Simulation summary

K5Ba3O3 (P4/nmm) by r²SCAN (remark: the magnetic order is undecided) → net magnetic moment μ 0.03 μB/atom